Calculated properties

- ordered Ge₀.₆₂₅Si₀.₃₇₅ (R3m): PBEsol (remark: without LO-TO splitting) top optical phonon 400 cm⁻¹
- Al₂YSc₂N₅ (R3m): r2SCAN+D3(BJ) (remark: without LO-TO splitting) top optical phonon 728 cm⁻¹
- CdSrBaSb₂ (Cmc2₁): r2SCAN (remark: without LO-TO splitting) top optical phonon 151 cm⁻¹
- In₂Co₂LaB (P4/mmm): r2SCAN (remark: without LO-TO splitting) top optical phonon 431 cm⁻¹